Mn2CrGa (Fm-3m) was studied in r2SCAN, where its bulk modulus equals 94 GPa.